Simulation summary

According to SevenNet-l3i5 (machine-learned potential), tetragonal Al4Mo3 in I4/mmm has a C44 of 42.89 GPa and a ν_H of 0.393.
At the PET-MAD-S 1.6 (machine-learned potential) level, tetragonal Al2PAs in P4/mmm shows a C44 of 54.15 GPa, a ν_H of 0.242, an isotropic aggregate V_P of 6.730 km/s, a polycrystalline transverse sound velocity of 3.928 km/s and a Debye temperature Θ_D from the average sound velocity of 502.0 K.
At the PBEsol level, cubic Cu6LuN8 in Fm-3m shows a C44 of 31.58 GPa, a maximum local spin moment of 0.183 μ_B, a ν_H of 0.428, an isotropic aggregate V_P of 5.482 km/s, a polycrystalline transverse sound velocity of 1.943 km/s and a Debye temperature Θ_D from the average sound velocity of 284.0 K.
According to MACE-MPA-0 (machine-learned potential), In2Al2P3Sb in R3m has a C44 of 23.45 GPa, a ν_H of 0.333, a hardness (Vickers, empirical estimate) of 3.991 GPa, an isotropic aggregate V_P of 5.085 km/s, a polycrystalline transverse sound velocity of 2.547 km/s and a Debye temperature Θ_D from the average sound velocity of 289.4 K.
At the SevenNet-l3i5 (machine-learned potential) level, tetragonal Ga2Ir3Ta in P4/mmm (under an applied pressure of 5 GPa) shows a C44 of 16.67 GPa, a ν_H of 0.431, an isotropic aggregate V_P of 4.097 km/s, a polycrystalline transverse sound velocity of 1.423 km/s and a Debye temperature Θ_D from the average sound velocity of 195.9 K.
At the PET-OMAD-S (machine-learned potential) level, rhombohedral MoTa2Si5C8 in R3m shows a C44 of 55.10 GPa, a ν_H of 0.303, an isotropic aggregate V_P of 7.286 km/s, a polycrystalline transverse sound velocity of 3.871 km/s and a Debye temperature Θ_D from the average sound velocity of 569.6 K.
According to PET-OMat-S (machine-learned potential), Ti2Al3Co3 in R-3m has a C44 of 70.79 GPa, a ν_H of 0.266, an isotropic aggregate V_P of 6.639 km/s, a polycrystalline transverse sound velocity of 3.750 km/s and a Debye temperature Θ_D from the average sound velocity of 522.7 K.
At the PET-OMat-S+D3(BJ) (machine-learned potential) level, rhombohedral Ca4P2HBr in R-3m shows a C44 of 28.25 GPa, a ν_H of 0.238, an isotropic aggregate V_P of 4.786 km/s, a polycrystalline transverse sound velocity of 2.806 km/s and a Debye temperature Θ_D from the average sound velocity of 325.0 K.
At the PET-OMat-S (machine-learned potential) level, Ni2CuSn2 in P3m1 shows a C44 of 45.36 GPa, a ν_H of 0.314, an isotropic aggregate V_P of 4.655 km/s, a polycrystalline transverse sound velocity of 2.426 km/s and a Debye temperature Θ_D from the average sound velocity of 319.8 K.
According to PET-OMat-S (machine-learned potential), trigonal Al2Au2Ni2TaZr in P3m1 has a C44 of 67.05 GPa, a ν_H of 0.315, an isotropic aggregate V_P of 4.674 km/s, a polycrystalline transverse sound velocity of 2.428 km/s and a Debye temperature Θ_D from the average sound velocity of 319.3 K.
At the PBEsol level, Li2V2Se3S in P3m1 (on the lattice of Li2Nb2Se3S) shows a C44 of 34.19 GPa, a ν_H of 0.190, an isotropic aggregate V_P of 4.835 km/s, a polycrystalline transverse sound velocity of 2.990 km/s and a Debye temperature Θ_D from the average sound velocity of 380.9 K.
At the SevenNet-0 (machine-learned potential) level, PbZn5Te6 in P3m1 shows a C44 of 6.25 GPa, a ν_H of 0.374, an isotropic aggregate V_P of 3.034 km/s, a polycrystalline transverse sound velocity of 1.360 km/s and a Debye temperature Θ_D from the average sound velocity of 144.0 K.
At the SevenNet-l3i5 (machine-learned potential) level, tetragonal CuAg2GeSe4 in I-4 shows a C44 of 15.40 GPa, a ν_H of 0.397, an isotropic aggregate V_P of 3.430 km/s, a polycrystalline transverse sound velocity of 1.416 km/s and a Debye temperature Θ_D from the average sound velocity of 163.2 K.
According to SevenNet-l3i5 (machine-learned potential), trigonal Co7Ti5 in P-3m1 has a C44 of 29.51 GPa, a ν_H of 0.382, an isotropic aggregate V_P of 6.037 km/s, a polycrystalline transverse sound velocity of 2.638 km/s and a Debye temperature Θ_D from the average sound velocity of 380.5 K.
According to SevenNet-l3i5 (machine-learned potential), tetragonal Mg4SrBa3 in P4/mmm has a C44 of 13.19 GPa, a ν_H of 0.282, an isotropic aggregate V_P of 2.950 km/s, a polycrystalline transverse sound velocity of 1.625 km/s and a Debye temperature Θ_D from the average sound velocity of 157.1 K.
At the HSE06 level, SrCa3Mg4 in P4/mmm (remark: doubtful: the k-mesh, or the interpolation on it, may be too coarse) shows a C44 of 22.58 GPa.
According to PET-OMat-S+D3(BJ) (machine-learned potential), trigonal ZrHf4S6Se4 in P3m1 has a C44 of 15.00 GPa and a ν_H of 0.219.
According to MACE-MPA-0 (machine-learned potential), tetragonal CrOF2 in P4/mmm (remark: not the ground state) has a C44 of 49.68 GPa, a ν_H of 0.164, an isotropic aggregate V_P of 7.384 km/s, a polycrystalline transverse sound velocity of 4.682 km/s and a Debye temperature Θ_D from the average sound velocity of 638.7 K.
According to GAM, TiCu2Ga in Fm-3m has a C44 of 120.8 GPa and a ν_H of 0.276.
According to PET-OMat-S (machine-learned potential), tetragonal NiV in P4/nmm has a C44 of 97.83 GPa and a ν_H of 0.350.
According to MACE-MPA-0 (machine-learned potential), rhombohedral Hf5C4O in R-3m (constrained to the Ti5C4O lattice) has a C44 of 323.2 GPa, a ν_H of 0.290, an isotropic aggregate V_P of 7.534 km/s, a polycrystalline transverse sound velocity of 4.096 km/s and a Debye temperature Θ_D from the average sound velocity of 628.3 K.
According to MACE-MPA-0 (machine-learned potential), trigonal NbTaMn in P3m1 has a C44 of 76.70 GPa, a ν_H of 0.376, an isotropic aggregate V_P of 4.677 km/s, a polycrystalline transverse sound velocity of 2.082 km/s and a Debye temperature Θ_D from the average sound velocity of 280.2 K.
According to PET-MAD-S 1.6 (machine-learned potential), tetragonal CaRb2Br2I2 in I4/mmm (constrained to the Rb2CaCl2I2 lattice) has a C44 of 1.63 GPa and a ν_H of 0.356.
At the MEAM (force field) level, tetragonal CoFe3Mn in I4mm shows a C44 of 122.3 GPa, a ν_H of 0.305, an isotropic aggregate V_P of 5.976 km/s, a polycrystalline transverse sound velocity of 3.165 km/s and a Debye temperature Θ_D from the average sound velocity of 462.8 K.
According to PET-MAD-S 1.6 (machine-learned potential), rhombohedral Sn4PbTe5 in R-3m has a C44 of 35.72 GPa, a ν_H of 0.271, an isotropic aggregate V_P of 3.142 km/s, a polycrystalline transverse sound velocity of 1.761 km/s and a Debye temperature Θ_D from the average sound velocity of 181.7 K.
At the EAM (force field) level, tetragonal Al5Co2Ta in I4/mmm (remark: doubtful: it relaxed to a cell whose proportions differ from the given one's by over 8%) shows a C44 of 56.76 GPa, a ν_H of 0.388, an isotropic aggregate V_P of 5.212 km/s, a polycrystalline transverse sound velocity of 2.229 km/s and a Debye temperature Θ_D from the average sound velocity of 303.3 K.
At the PET-OMat-S (machine-learned potential) level, tetragonal Mn3Nb2Ti in P4/mmm shows a C44 of 56.67 GPa, a ν_H of 0.319, an isotropic aggregate V_P of 6.147 km/s, a polycrystalline transverse sound velocity of 3.169 km/s and a Debye temperature Θ_D from the average sound velocity of 437.6 K.
At the SevenNet-l3i5 (machine-learned potential) level, tetragonal Mg2Ba2Sb2O in I4/mmm shows a C44 of 15.26 GPa, a ν_H of 0.303, an isotropic aggregate V_P of 3.718 km/s, a polycrystalline transverse sound velocity of 1.977 km/s and a Debye temperature Θ_D from the average sound velocity of 216.3 K.
According to PET-MAD-S 1.6 (machine-learned potential), Sr3Mg2Ag2As4 in P-3m1 has a C44 of 33.45 GPa, a ν_H of 0.218, an isotropic aggregate V_P of 4.428 km/s, a polycrystalline transverse sound velocity of 2.660 km/s and a Debye temperature Θ_D from the average sound velocity of 299.5 K.
At the PET-OMAD-S (machine-learned potential) level, Cd4HgZnTe6 in P3m1 shows a C44 of 12.10 GPa, a ν_H of 0.347, an isotropic aggregate V_P of 3.113 km/s, a polycrystalline transverse sound velocity of 1.508 km/s and a Debye temperature Θ_D from the average sound velocity of 156.9 K.
According to PBEsol, cubic Co7W in Fm-3m has a C44 of 184.7 GPa, a maximum local spin moment of 1.812 μ_B, an E_MCA (positive: easy axis, negative: easy plane) of 0.000 meV/atom, a K_u of 0.000 MJ/m³, a local orbital moment on the most magnetic species of 0.052 μ_B and a ν_H of 0.301.
According to PET-OMAD-S (machine-learned potential), MgLa2Li3Al4 in P-4m2 (on the lattice of MgLa2Zn3Al4) has a C44 of 33.27 GPa, a ν_H of 0.406, an isotropic aggregate V_P of 4.393 km/s, a polycrystalline transverse sound velocity of 1.750 km/s and a Debye temperature Θ_D from the average sound velocity of 216.8 K.